Calculated properties

* perovskite SrTiO3 with 4 Y for Sr and 4 Al for Ti in 8 formula units, one quasi-random cell, stress-free: r²SCAN+rVV10 (remark: not checked against measurements) formation energy relative to 0.5 perovskite SrTiO$_3$ + 0.5 perovskite YAlO$_3$ 219.6 meV per formula unit